When Ca₂PdPtH₈ [C2/m] is calculated with r²SCAN, the total (electronic + ionic) dielectric constant is 15.
We ran r²SCAN on AlGaZnO₄ [R3m] and found that its total (electronic + ionic) dielectric constant is 13.